Calculated properties

Within r2SCAN meta-GGA, corundum (aluminum(III) oxide) is found to have a computed energy gap of 7.1 eV. Experimentally, it has a band gap of 8.8 eV (α, direct).
Within r2SCAN meta-GGA, a HgCdSeTe(11-20) slab (P3m1) (slab thickness = 6.8 Å) is found to have a computed energy gap of 1.6 eV.
hexagonal InGaO3 (P63/mmc) was studied in HSE06@PBE, where its computed energy gap equals 3.4 eV. As measured, InGaO3 (β-Ga2O3 type, C2/m) has a band gap of 3.3 eV (approximate).
In2Sc3YN6 (Pmmm) was studied in WC, where its computed energy gap equals 0.6 eV.